Computed values

adsorbed O atom on NiSi(010) with mixed Ni–Si termination, axes b < a < c, the most weakly bound atom of an adsorbed layer of 5.2 O atoms/nm² (3 per cell), with the others left on the surface, most stable site by rev-vdW-DF2 → vibrational frequency of O in the fixed host (lowest of three modes) 221 cm⁻¹, vibrational frequency of O in the fixed host (middle of three modes) 432 cm⁻¹, vibrational frequency of O in the fixed host (highest of three modes) 583 cm⁻¹